Crystal  Space group  Functional  Remark  Result
Al3N4Ti  Pm-3m, no. 221  r2SCAN  -  heat of formation -1.42 eV per atom
Br6CaCs2Mn  P-3m1, no. 164  r2SCAN+U+rVV10  -  electron effective mass in the ab plane 8.3 m_0; effective electron mass in the c direction 42 m_0
Th2(BO4)(PO4)  P21/c  r2SCAN  -  calculated band gap 5.17 eV
Ba4Ge2O  P21/m  r2SCAN  elastically unstable  second-order elastic constant C11 53.0 GPa; second-order elastic constant C12 7.8 GPa; second-order elastic constant C13 15.6 GPa; second-order elastic constant C22 31.6 GPa; second-order elastic constant C23 10.7 GPa; second-order elastic constant C33 53.0 GPa
Hf2MnRu  P4/mmm, no. 123  r2SCAN  -  L* value 74; CIELAB a* 1; CIELAB b* (+ yellow, − blue) 0.00; CIE 1976 a,b chroma 1
Mg4Mn9O13  R3m, no. 160  r2SCAN+U shifted to the HSE06 gap  -  direct absorption onset at α = 1 μm⁻¹ 4.02 eV; calculated excess of the optical onset over the energy gap 0.79 eV; direct absorption onset at α = 10 μm⁻¹ 4.88 eV; optical absorption coefficient for vertical transitions at a wavelength of 589 nm 0.00 per μm; η_max of an ideal 0.5 μm thick solar cell (direct transitions only) 0.2 %
C3H9HgI3S  P21/c  r2SCAN+rVV10  -  calculated min. direct gap 2.53 eV; calculated band-gap energy (incl. SOC) 2.29 eV
K3Na3PuI8  R-3m  r2SCAN+U  -  occupied I 5p band center relative to the valence band maximum -4.18 eV
C6H11N3O6  P-1  r2SCAN+rVV10  -  number of 2p electrons per nitrogen atom in filled states 2.6; occupied N 2p band center relative to the valence band maximum -6.43 eV
MnO8P2Rb  P-1, no. 2  r2SCAN+U  -  shortest P–O distance 1.50 Å; shortest Mn–O distance 1.88 Å; shortest Rb–O distance 2.95 Å
AgS4Sc6  Cmcm, no. 63  r2SCAN  -  N(EF) 0.54 per eV per atom
CrMn2V3  P4/mmm, no. 123  r2SCAN  -  magnetic polarization J 0.13 T; Fermi-level spin polarization -47 %
Sr2Eu(AsO4)2  R-3m  r2SCAN  -  mean atomic volume 13.9 Å³/atom
CuOTeY  P4/nmm, no. 129  r2SCAN  -  heat of formation -2.02 eV per atom
F5NaORb2V  I4mm, no. 107  r2SCAN+U  -  shortest V–O distance 1.64 Å; shortest V–F distance 1.95 Å; shortest Na–F distance 2.27 Å; shortest Rb–F distance 2.93 Å
AsLa2Pd8  Amm2, no. 38  r2SCAN  -  second-order elastic constant C11 201 GPa; second-order elastic constant C12 80.7 GPa; second-order elastic constant C13 96.2 GPa; second-order elastic constant C22 169 GPa; second-order elastic constant C23 115 GPa; second-order elastic constant C33 177 GPa
SrAu2Bi2  I4/mmm  r2SCAN+rVV10  -  L* value 77; CIELAB a* 2; CIELAB b* (+ yellow, − blue) 2; CIE 1976 a,b chroma 3
Bi3Mg  Imm2, no. 44  r2SCAN+rVV10  -  L* value 87; CIELAB a* 0.00; CIELAB b* (+ yellow, − blue) 3; CIE 1976 a,b chroma 3
MnPd3Zn2  Cmmm, no. 65  r2SCAN  -  ħω_p 3.84 eV; RMS Fermi velocity 6.34 ×10⁵ m/s; ρλ 22.4 ×10⁻¹⁶ Ω m²; plasma frequency along the direction where it is lowest 3.01 eV; maximum plasma energy ħω_p 4.71 eV; product of bulk resistivity and mean free path (ρ0λ) along the optimal axis 15.6 ×10⁻¹⁶ Ω m²
F6NaPtRb  P312, no. 149  r2SCAN shifted to the HSE06 gap  -  direct absorption onset at α = 1 μm⁻¹ 5.17 eV; calculated excess of the optical onset over the energy gap 0.06 eV; direct absorption onset at α = 10 μm⁻¹ 7.70 eV; optical absorption coefficient for vertical transitions at a wavelength of 589 nm 0.00 per μm; η_max of an ideal 0.5 μm thick solar cell (direct transitions only) 0.0 %
Nb5Zn  Cmmm  r2SCAN  -  zinc electric field gradient (Vzz) -0.84 ×10²¹ V/m²; ηQ(Zn) 0.56; magnitude of e²qQ/h at the Zn site 2.48 MHz; max. NQR freq. (Zn) 0.705 MHz
KMnPuS3  Cmcm, no. 63  r2SCAN+rVV10  -  me* 9.50 m_0
At2CaCl2Cs2  I4/mmm, no. 139  r2SCAN with spin–orbit coupling  -  valence-band spin splitting Δv 0.00 meV; k-linear spin-splitting coefficient of the valence band 0.00 eV Å; spin splitting of the conduction band 0.00 meV; conduction band spin splitting parameter αc 0.00 eV Å
Ba3O9Rh2Ru  R3m, no. 160  r2SCAN shifted to the HSE06 gap  -  refractive index for 589 nm light polarised normal to the c axis 3.14; real part of the refractive index for E ∥ c at 589 nm 2.82